{"compound": "ZrCl4 adsorbed on amorphous SiO2 with 2.1 OSiMe3 and 2.1 OH per nm²", "system": "coverage 0.69 per nm², intact", "method": "rev-vdW-DF2//r2SCAN+rVV10", "remark": "not checked against measurements; distant slab atoms move, so it may depend on the cell's size; one small patch, and a learned potential made the glass; the surface is metastable, as it has a lower form", "E_ads (negative for stable adsorption) [eV]": -1.15}
{"compound": "cluster of 3 Ir atoms on a MoTe₂ monolayer", "system": "unreacted with the surface", "method": "r2SCAN+rVV10", "remark": "this method missed its lab check; rests on an intact structure that is metastable against reacting with the surface; the flat form isn't level", "energy of the heaped or upright form less the flat-lying form [eV]": -0.26}
{"compound": "AlMe2Cl adsorbed on Si0.5Ge0.5(100), with OH on each dimer's Si and H on its Ge, on alternate sides of the row", "system": "coverage 0.82 per nm², intact", "method": "RPBE-D3//r2SCAN+rVV10", "remark": "not checked against measurements; one random arrangement of the alloy; counts from the monomer, though the vapour can be largely dimers", "E_ads (negative for stable adsorption) [eV]": -1.35}
{"compound": "amorphous multicomponent oxide with In, Ga and Zn cations in a mole ratio of 1:3:2", "system": "Ga atom (bonded to 4 O; 3.24 Å from the defect) at an O vacancy holding two H (charge 0; as two H on metals; the missing O was bonded to 2 In and 1 Ga; nearest metals In at 1.8 Å, Ga at 1.8 Å, In at 2.3 Å, Ga at 3.1 Å and Ga at 3.2 Å)", "method": "r²SCAN", "remark": "not checked against measurements; a learned potential made the glass; with the core hole its sign may differ", "initial-state Ga 1s core-level binding energy shift relative to the Ga average in the defect-free film [eV]": 0.10, "change in the atom's initial-state Ga 1s binding energy on introducing the defect [eV]": 0.17}
{"compound": "free-standing (001)-cut slab of Pbca TiO₂ (brookite) containing 6 layers of metal atoms", "system": "(a, b, c) = (9.2, 5.4, 5.1) Å for indexing, 2:1 F-for-O exchange on both faces, 2 O replaced per face per 50 Å² cell", "method": "r2SCAN+rVV10", "remark": "not checked against measurements", "vertical distance from cation layer 1 to cation layer 2, counted from the face where the vacuum level is higher [Å]": 2.578, "vertical distance from cation layer 2 to cation layer 3, counted from the face where the vacuum level is higher [Å]": 2.557, "vertical distance from cation layer 3 to cation layer 4, counted from the face where the vacuum level is higher [Å]": 2.554, "vertical distance from cation layer 4 to cation layer 5, counted from the face where the vacuum level is higher [Å]": 2.558, "vertical distance from cation layer 5 to cation layer 6, counted from the face where the vacuum level is higher [Å]": 2.573}
{"compound": "ZrO₂:La (Pca2₁, La on 6.25% of cation sites, 1.56% of O sites vacant for charge balance), dopants filling adjacent (010) cation planes in turn", "system": "at zero stress, Zr₃₀La₂O₆₃ supercell without domain walls, tensor axes: 1 long axis, 3 along P (P = 0 in fluorite)", "method": "r2SCAN+rVV10", "clamped-ion contribution to the piezoelectric constant e33 [C m⁻²]": 0.60, "ionic contribution to the piezoelectric coefficient e33 [C m⁻²]": -2.46, "elastic constant C33 without internal-strain relaxation [GPa]": 410}
{"compound": "O interstitial at the coincidence-site-lattice interface between NiAl(110) and Ta-terminated TaN(0001) with the WC structure", "system": "solute coverage 1 atom per 1.51 nm², 13:20 coincidence cell, 16.1° rotation, TaN strained 1.5% and -0.6%", "method": "r²SCAN", "remark": "this method missed its lab check; an idealized interface, with no sites tried inside the TaN; the host has moments that may be an artifact; the conductor would break within itself first", "Δ(2γ_int) per solute atom in the Rice-Wang model, solute on the TaN fracture surface (negative = embrittling) [eV]": -2.63, "areal change in work of separation caused by the solute (negative if embrittling), solute on the TaN fracture surface [J m⁻²]": -0.28}
{"compound": "one Ru atom on free-standing monolayer graphene with a V2 defect singly H-terminated at all 4 rim sites", "system": "adsorption geometry, 74-atom sheet under periodic boundary conditions", "method": "r2SCAN+rVV10", "adatom-side work function [eV]": 3.92}
{"compound": "electron-impact cracking of NiF₂ gas to NiF⁺ + F + 2e⁻", "method": "r2SCAN-D4//ωB97X-D3(BJ)", "remark": "not checked against measurements", "thermochemical threshold at 0 K [eV]": 14.52}
{"compound": "gaseous AlFI", "system": "name: fluoroiodoaluminium", "method": "ωB97X-D3(BJ)", "interatomic distance d(Al-F) [Å]": 1.655, "interatomic distance d(Al-I) [Å]": 2.464, "angle F-Al-I [°]": 118}
{"compound": "interstitially incorporated Al in amorphous WSi₂", "system": "initial guess: largest voids, structure relaxed, mean across sites", "method": "r²SCAN", "remark": "a learned potential made the glass", "Bader charge of Al at its equilibrium site [e]": 1.96, "V_Bader(Al) at the energy minimum [Å3]": 6.1, "m_Al at the local minimum [Bohr magnetons]": 0.0, "minimum interatomic distance to Al at its resting site [Å]": 2.46}
{"compound": "an O vacancy near the interface of SiO2 on Si(001) (model 2)", "system": "3.9 Å into the amorphous SiO2 from interface 1, at a site bonded to 2 Si", "method": "HSE06", "remark": "one site in one model; shallow levels aren't counted", "thermodynamically stable charge state across the entire band gap of Si [e]": 0.00}
{"compound": "the reaction RhCl(PF3)* → RhCl* + PF3* on Al/Rh-terminated RhAl(110)", "method": "harmonic transition-state theory on rev-vdW-DF2", "remark": "this method missed its lab check on barriers", "log10 of the forward rate constant in s⁻¹ at 200 °C": 3.9, "log10 of the forward rate constant in s⁻¹ at 300 °C": 5.4, "log10 of the forward rate constant in s⁻¹ at 400 °C": 6.5, "base-10 logarithm of the per-site reverse rate constant in s⁻¹ at 300 °C and unit coverages": 7.9}
{"compound": "B at the coincidence interface of Rh(111) with N-terminated wurtzite AlN(000-1)", "system": "one solute atom per 0.75 nm², matched at 4:3 surface cells, rotated by 30°, AlN strained by -0.1% and -0.1%", "method": "PBEsol", "remark": "the same calculation in r2SCAN missed its lab check; an idealized interface, with no sites tried inside the AlN; includes a transfer of charge that parted faces wouldn't have", "Δ(2γ_int) per solute atom in the Rice-Wang model, solute on the AlN fracture surface (negative = embrittling) [eV]": -3.97}
{"compound": "bare TiN(100)", "system": "3-hexyne adsorbed, 1.16 nm² cell, gas at 10 Pa", "method": "transition-state theory on optB88-vdW//r2SCAN+rVV10", "remark": "not checked against measurements", "lg θ_eq for molecular adsorption at 250 °C, with no reactions considered": -4.7}
{"compound": "BaSnO₃ with the perovskite structure", "system": "pseudomorphic (001) layer, equibiaxial strain -2%, crystal symmetry I4/mcm", "method": "r2SCAN+rVV10", "remark": "not checked against measurements", "Sn effective coordination number": 6, "maximum displacement d_max of Sn from its ideal site [Å]": 0.00, "maximum displacement d_max of O from its ideal site [Å]": 0.09}
{"compound": "adsorbed C₂H₂ on Pt(111)", "method": "detailed balance with unit sticking on rev-vdW-DF2", "remark": "this method missed its lab check on binding energies", "log10(k_des/s⁻¹) at 200 °C": -10.9, "log10(k_des/s⁻¹) at 300 °C": -6.0, "log10(k_des/s⁻¹) at 400 °C": -2.6}
{"compound": "Pb₂Pt", "space_group": "I4/mcm", "system": "relaxed using the r2SCAN functional", "method": "r²SCAN", "(ρ₀λ)_a, constant mean free path [×10⁻¹⁶ Ω m²]": 11.8, "ρλ along the c axis at constant λ [×10⁻¹⁶ Ω m²]": 19.7, "ρλ product (constant mean free path, from the direction-averaged conductivity) [×10⁻¹⁶ Ω m²]": 13.6}
{"compound": "gas-phase DEA channel HfF₄(py) + e⁻ → F⁻ + HfF₃(py)", "system": "py: pyridine", "method": "r2SCAN-D4//ωB97X-D3(BJ)", "remark": "not checked against measurements", "thermochemical threshold at 0 K [eV]": 3.17}
{"compound": "substitution equilibrium [Ru(H₂O)₆]³⁺ + Br⁻ ⇄ [RuBr(H₂O)₅]²⁺ + H₂O in aqueous medium", "method": "ωB97M-V/SMD//B3LYP-D4 with 12 explicit outer waters", "remark": "this method missed its lab check; the method's mean absolute error on like measurements is 1.8 log units", "log10 of the association constant at 25 °C": 1.2, "ΔG° of reaction at 25 °C [kJ mol⁻¹]": -7.1}
{"compound": "reaction of the OH⁻ anion with SiF₃–SnH₃ (model compound for SiGeSn) that cleaves the Si–Sn linkage in water", "system": "extra explicit waters: 3, etchant: 1 M, mechanism: associative", "method": "ωB97M-V/SMD//B3LYP-D4", "remark": "this method missed its lab check; no saddle was found, so a constrained structure stands in for it; in ωB97M-V/SMD it lies below a neighboring minimum, so is no barrier from that side", "activation free energy ΔG‡ from the isolated reactants to TS1 at 25 °C (H transfer with formation of the Si-O bond) [kJ mol⁻¹]": 33.4}
{"compound": "fully H-covered Si(111) (one terminal H per top Si)", "system": "C atom (in C5H9O2; bonded to 2 C and O) of reacted acetylacetone (enol) (turned into C5H9O2 (with H from the slab, on Si)), adsorbate coverage of 0.87 per nm²", "method": "HSE06 ΔSCF on r2SCAN+rVV10 geometries", "remark": "other products may be lower", "C 1s binding energy (referenced to the vacuum level of the adsorbate-free surface, calibrated to one measured line) [eV]": 290.84}
{"compound": "loss of one H atom from adsorbed CH₃CH₂I to the Ru(0001) surface, leaving CH₂CH₂I* and H*", "method": "rev-vdW-DF2", "remark": "this method missed its lab check; the saddle is mainly another motion than the bond's breaking; a reactant or product has no intact minimum; further bonds break past the saddle", "barrier height from the adsorbed reactant to the transition state [eV]": 0.10, "TS energy vs. gas-phase reactant [eV]": -1.33}
{"compound": "one Pb atom on free-standing monolayer 1H-WS2 with one W vacancy", "system": "at the transition state for passing through", "method": "r2SCAN+rVV10", "distance from the sheet's mid-plane [Å]": 1.58, "q_Bader(Pb) [e]": 1.09, "μ_Pb (Hirshfeld) [Bohr magnetons]": 0.02, "N↑ − N↓ [Bohr magnetons]": 2, "nearest-neighbor Pb–S distance [Å]": 2.50, "sheet deformation energy [eV]": 2.03}